Calculated properties

ordered Sn0.25Ge0.25Si0.5O2 (#47); MACE-MPA-0 (machine-learned potential); shear modulus (VRH average) 132.8 GPa; VRH Young's modulus 332.0 GPa